an O vacancy with 2 N in place of 2 O beside it near the interface of amorphous HfO2 on amorphous In2O3, 1.3 Å into the amorphous In2O3 from interface 1 | TASK (remark: one site in one model; one charge is only metastable; the defect moves or rebonds away from this site; a nearby site is lower; a lower state of another sort isn't counted; an unsure charge correction; the same calculation in HSE06 missed its lab check) | defect level (+5/+4) above EV of a-In2O3: 3.21 eV